With scalar-relativistic r2SCAN, we obtain for a pair of neutral H and Rh atoms in vacuum (lowest state found, V(r)/(Z_1Z_2e²/4πε_0r)) (remark: not checked against measurements) a screening function (0.05 Å apart) of 0.656, a screening function (0.07 Å apart) of 0.574, a screening function (0.1 Å apart) of 0.479, a screening function (0.125 Å apart) of 0.414, a screening function (0.15 Å apart) of 0.360 and a screening function (0.2 Å apart) of 0.281.
Calculations on a pair of neutral Ti and I atoms in vacuum (lowest state found, V(r)/(Z_1Z_2e²/4πε_0r)) with scalar-relativistic r2SCAN (remark: not checked against measurements) yield a screening function (0.6 Å apart) of 0.0384, a screening function (0.7 Å apart) of 0.0264, a screening function (0.8 Å apart) of 0.0191 and a screening function (0.9 Å apart) of 0.0143.
Calculations on an isolated pair of neutral P and Sc atoms (lowest electronic state found, the interaction energy over the bare nuclei's repulsion) with scalar-relativistic r2SCAN (remark: not checked against measurements) yield a screening function (1.6 Å apart) of 0.00116, a screening function (1.8 Å apart) of -0.000431 and a screening function (2 Å apart) of -0.00125.
Calculations on an isolated pair of neutral Cr and Sr atoms (lowest electronic state found, the interaction energy over the bare nuclei's repulsion) with scalar-relativistic r2SCAN (remark: not checked against measurements) yield a screening function (1.2 Å apart) of 0.00449, a screening function (1.3 Å apart) of 0.00316, a screening function (1.4 Å apart) of 0.00223, a screening function (1.5 Å apart) of 0.00158, a screening function (1.6 Å apart) of 0.00114 and a screening function (1.8 Å apart) of 0.000624.
Calculations on a pair of neutral Li and Se atoms in vacuum (lowest state found, V(r)/(Z_1Z_2e²/4πε_0r)) with scalar-relativistic r2SCAN (remark: not checked against measurements) yield a screening function (0.35 Å apart) of 0.144, a screening function (0.4 Å apart) of 0.121, a screening function (0.45 Å apart) of 0.101, a screening function (0.5 Å apart) of 0.0847, a screening function (0.6 Å apart) of 0.0582 and a screening function (0.7 Å apart) of 0.0403.
With scalar-relativistic r2SCAN, we obtain for a pair of neutral Ar and Br atoms in vacuum (lowest state found, V(r)/(Z_1Z_2e²/4πε_0r)) (remark: not checked against measurements) a screening function (1.8 Å apart) of 0.00132, a screening function (2 Å apart) of 0.000714, a screening function (2.2 Å apart) of 0.000364, a screening function (2.4 Å apart) of 0.000172, a screening function (2.6 Å apart) of 7.2e-05 and a screening function (2.8 Å apart) of 2.27e-05.
Calculations on an isolated Ar⁰–Ar⁰ atom pair (lowest state found, V(r)/(Z_1Z_2e²/4πε_0r)) with scalar-relativistic r2SCAN (remark: this method missed its lab check on noble gases' repulsion below 80 eV) yield a screening function (0.15 Å apart) of 0.363, a screening function (0.2 Å apart) of 0.278, a screening function (0.25 Å apart) of 0.222, a screening function (0.3 Å apart) of 0.184, a screening function (0.35 Å apart) of 0.148 and a screening function (0.4 Å apart) of 0.120.
Calculations on a pair of neutral Ar and Pb atoms in vacuum (lowest state found, V(r)/(Z_1Z_2e²/4πε_0r)) with scalar-relativistic r2SCAN (remark: not checked against measurements; lacks spin-orbit coupling, which matters here) yield a screening function (1 Å apart) of 0.00858, a screening function (1.1 Å apart) of 0.00639, a screening function (1.2 Å apart) of 0.00478, a screening function (1.3 Å apart) of 0.00358, a screening function (1.4 Å apart) of 0.00267 and a screening function (1.5 Å apart) of 0.00199.
With scalar-relativistic r2SCAN, we obtain for a pair of neutral C and Sr atoms in vacuum (lowest state found, V(r)/(Z_1Z_2e²/4πε_0r)) (remark: not checked against measurements) a screening function (0.9 Å apart) of 0.0186, a screening function (1 Å apart) of 0.0124, a screening function (1.1 Å apart) of 0.00815, a screening function (1.2 Å apart) of 0.00533, a screening function (1.3 Å apart) of 0.00344 and a screening function (1.4 Å apart) of 0.00214.
With scalar-relativistic r2SCAN, we obtain for an isolated pair of neutral Kr and Bi atoms (lowest electronic state found, the interaction energy over the bare nuclei's repulsion) (remark: not checked against measurements; lacks spin-orbit coupling, which matters here) a screening function (1.8 Å apart) of 0.000633, a screening function (2 Å apart) of 0.000363, a screening function (2.2 Å apart) of 0.000218, a screening function (2.4 Å apart) of 0.000145, a screening function (2.6 Å apart) of 0.000107 and a screening function (2.8 Å apart) of 6.38e-05.
With scalar-relativistic r2SCAN, we obtain for an isolated pair of neutral Br and Sn atoms (lowest electronic state found, the interaction energy over the bare nuclei's repulsion) (remark: not checked against measurements) a screening function (0.7 Å apart) of 0.0242, a screening function (0.8 Å apart) of 0.0169, a screening function (0.9 Å apart) of 0.0116, a screening function (1 Å apart) of 0.00810, a screening function (1.1 Å apart) of 0.00575 and a screening function (1.2 Å apart) of 0.00413.
With scalar-relativistic r2SCAN, we obtain for a pair of neutral Mo and W atoms in vacuum (lowest state found, V(r)/(Z_1Z_2e²/4πε_0r)) (remark: not checked against measurements) a screening function (0.8 Å apart) of 0.0110, a screening function (0.9 Å apart) of 0.00731 and a screening function (1 Å apart) of 0.00480.
Calculations on a pair of neutral Na and Nb atoms in vacuum (lowest state found, V(r)/(Z_1Z_2e²/4πε_0r)) with scalar-relativistic r2SCAN (remark: not checked against measurements) yield a screening function (0.5 Å apart) of 0.0711, a screening function (0.6 Å apart) of 0.0473, a screening function (0.7 Å apart) of 0.0320, a screening function (0.8 Å apart) of 0.0227, a screening function (0.9 Å apart) of 0.0168 and a screening function (1 Å apart) of 0.0128.
With scalar-relativistic r2SCAN, we obtain for an isolated pair of neutral Ba and Tl atoms (lowest electronic state found, the interaction energy over the bare nuclei's repulsion) (remark: not checked against measurements; lacks spin-orbit coupling, which matters here) a screening function (2 Å apart) of 0.000267, a screening function (2.2 Å apart) of 0.000135, a screening function (2.4 Å apart) of 4.99e-05, a screening function (2.6 Å apart) of -2.96e-06 and a screening function (2.8 Å apart) of -3.38e-05.
Calculations on an isolated pair of neutral Sc and Sn atoms (lowest electronic state found, the interaction energy over the bare nuclei's repulsion) with scalar-relativistic r2SCAN (remark: not checked against measurements) yield a screening function (1.2 Å apart) of 0.00583, a screening function (1.3 Å apart) of 0.00425, a screening function (1.4 Å apart) of 0.00307, a screening function (1.5 Å apart) of 0.00218, a screening function (1.6 Å apart) of 0.00151 and a screening function (1.8 Å apart) of 0.000656.
Calculations on an isolated Ag⁰–Ag⁰ atom pair (lowest state found, V(r)/(Z_1Z_2e²/4πε_0r)) with scalar-relativistic r2SCAN (remark: not checked against measurements) yield a screening function (2.4 Å apart) of -0.000125.
Calculations on a pair of neutral Ag and Hf atoms in vacuum (lowest state found, V(r)/(Z_1Z_2e²/4πε_0r)) with scalar-relativistic r2SCAN (remark: not checked against measurements) yield a screening function (0.9 Å apart) of 0.00719 and a screening function (1 Å apart) of 0.00486.
Calculations on a pair of neutral Si and S atoms in vacuum (lowest state found, V(r)/(Z_1Z_2e²/4πε_0r)) with scalar-relativistic r2SCAN (remark: not checked against measurements) yield a screening function (1.5 Å apart) of -0.000144 and a screening function (1.6 Å apart) of -0.00165.
Calculations on a pair of neutral Mn and Ge atoms in vacuum (lowest state found, V(r)/(Z_1Z_2e²/4πε_0r)) with scalar-relativistic r2SCAN (remark: not checked against measurements) yield a screening function (0.6 Å apart) of 0.0362, a screening function (0.7 Å apart) of 0.0251, a screening function (0.8 Å apart) of 0.0178, a screening function (0.9 Å apart) of 0.0124, a screening function (1 Å apart) of 0.00857 and a screening function (1.1 Å apart) of 0.00595.
With scalar-relativistic r2SCAN, we obtain for an isolated pair of neutral Ne and Sn atoms (lowest electronic state found, the interaction energy over the bare nuclei's repulsion) (remark: not checked against measurements) a screening function (1.1 Å apart) of 0.00847, a screening function (1.2 Å apart) of 0.00578, a screening function (1.3 Å apart) of 0.00394, a screening function (1.4 Å apart) of 0.00270, a screening function (1.5 Å apart) of 0.00186 and a screening function (1.6 Å apart) of 0.00129.
Calculations on an isolated pair of neutral S and Ge atoms (lowest electronic state found, the interaction energy over the bare nuclei's repulsion) with scalar-relativistic r2SCAN (remark: not checked against measurements) yield a screening function (1.8 Å apart) of -0.00120.
Calculations on a pair of neutral F and Ga atoms in vacuum (lowest state found, V(r)/(Z_1Z_2e²/4πε_0r)) with scalar-relativistic r2SCAN (remark: not checked against measurements) yield a screening function (0.45 Å apart) of 0.0839, a screening function (0.5 Å apart) of 0.0678, a screening function (0.6 Å apart) of 0.0457, a screening function (0.7 Å apart) of 0.0318, a screening function (0.8 Å apart) of 0.0221 and a screening function (0.9 Å apart) of 0.0145.
Calculations on a pair of neutral N and Rh atoms in vacuum (lowest state found, V(r)/(Z_1Z_2e²/4πε_0r)) with scalar-relativistic r2SCAN (remark: not checked against measurements) yield a screening function (0.45 Å apart) of 0.0858, a screening function (0.5 Å apart) of 0.0709, a screening function (0.6 Å apart) of 0.0470, a screening function (0.7 Å apart) of 0.0296, a screening function (0.8 Å apart) of 0.0183 and a screening function (0.9 Å apart) of 0.0110.
With scalar-relativistic r2SCAN, we obtain for a pair of neutral Mn and Y atoms in vacuum (lowest state found, V(r)/(Z_1Z_2e²/4πε_0r)) (remark: not checked against measurements) a screening function (1.2 Å apart) of 0.00317, a screening function (1.3 Å apart) of 0.00204, a screening function (1.4 Å apart) of 0.00128, a screening function (1.5 Å apart) of 0.000751, a screening function (1.6 Å apart) of 0.000410 and a screening function (1.8 Å apart) of 9.54e-05.
Calculations on an isolated pair of neutral H and Li atoms (lowest electronic state found, the interaction energy over the bare nuclei's repulsion) with scalar-relativistic r2SCAN (remark: not checked against measurements) yield a screening function (0.05 Å apart) of 0.801, a screening function (0.07 Å apart) of 0.732, a screening function (0.1 Å apart) of 0.641, a screening function (0.125 Å apart) of 0.578, a screening function (0.15 Å apart) of 0.523 and a screening function (0.2 Å apart) of 0.438.
With scalar-relativistic r2SCAN, we obtain for a pair of neutral H and Sc atoms in vacuum (lowest state found, V(r)/(Z_1Z_2e²/4πε_0r)) (remark: not checked against measurements) a screening function (0.05 Å apart) of 0.712, a screening function (0.07 Å apart) of 0.638, a screening function (0.1 Å apart) of 0.544, a screening function (0.125 Å apart) of 0.482, a screening function (0.15 Å apart) of 0.433 and a screening function (0.2 Å apart) of 0.358.
With scalar-relativistic r2SCAN, we obtain for a pair of neutral Cs and Ta atoms in vacuum (lowest state found, V(r)/(Z_1Z_2e²/4πε_0r)) (remark: not checked against measurements; lacks spin-orbit coupling, which matters here) a screening function (2 Å apart) of 0.000190, a screening function (2.2 Å apart) of 7.79e-05, a screening function (2.4 Å apart) of 1.54e-05, a screening function (2.6 Å apart) of -1.62e-05 and a screening function (2.8 Å apart) of -3.86e-05.
With scalar-relativistic r2SCAN, we obtain for an isolated pair of neutral Fe and I atoms (lowest electronic state found, the interaction energy over the bare nuclei's repulsion) (remark: not checked against measurements) a screening function (0.3 Å apart) of 0.130, a screening function (0.35 Å apart) of 0.102, a screening function (0.4 Å apart) of 0.0818, a screening function (0.45 Å apart) of 0.0662, a screening function (0.5 Å apart) of 0.0528 and a screening function (0.6 Å apart) of 0.0340.
With scalar-relativistic r2SCAN, we obtain for a pair of neutral Se and Pd atoms in vacuum (lowest state found, V(r)/(Z_1Z_2e²/4πε_0r)) (remark: not checked against measurements) a screening function (0.3 Å apart) of 0.128, a screening function (0.4 Å apart) of 0.0804, a screening function (0.45 Å apart) of 0.0647, a screening function (0.5 Å apart) of 0.0511, a screening function (0.6 Å apart) of 0.0332 and a screening function (0.7 Å apart) of 0.0229.
Calculations on a pair of neutral S and Ni atoms in vacuum (lowest state found, V(r)/(Z_1Z_2e²/4πε_0r)) with scalar-relativistic r2SCAN (remark: not checked against measurements) yield a screening function (1.1 Å apart) of 0.00544, a screening function (1.2 Å apart) of 0.00344, a screening function (1.3 Å apart) of 0.00197, a screening function (1.4 Å apart) of 0.000891, a screening function (1.5 Å apart) of 0.000111 and a screening function (1.6 Å apart) of -0.000437.
Calculations on a pair of neutral F and Cu atoms in vacuum (lowest state found, V(r)/(Z_1Z_2e²/4πε_0r)) with scalar-relativistic r2SCAN (remark: not checked against measurements) yield a screening function (0.45 Å apart) of 0.0825, a screening function (0.5 Å apart) of 0.0653, a screening function (0.6 Å apart) of 0.0424, a screening function (0.7 Å apart) of 0.0285, a screening function (0.8 Å apart) of 0.0193 and a screening function (0.9 Å apart) of 0.0126.
Calculations on a pair of neutral He and Te atoms in vacuum (lowest state found, V(r)/(Z_1Z_2e²/4πε_0r)) with scalar-relativistic r2SCAN (remark: not checked against measurements) yield a screening function (1.4 Å apart) of 0.00400, a screening function (1.5 Å apart) of 0.00314, a screening function (1.6 Å apart) of 0.00261, a screening function (1.8 Å apart) of 0.00215, a screening function (2 Å apart) of 0.00157 and a screening function (2.2 Å apart) of 0.000943.